According to r²SCAN, aragonite-type europium(II) carbonate has a formation energy of -2.39 eV/atom.
According to r²SCAN, sodium antimonite (NaSbO2) (C2/c) has a highest phonon frequency of 661 cm-1, a highest longitudinal phonon frequency at gamma of 661 cm-1, a mean phonon frequency of 271 cm-1, a Debye temperature of the mean phonon frequency of 520 K, a widest phonon gap of 13 cm-1 and a zero point energy of 50.5 meV/atom.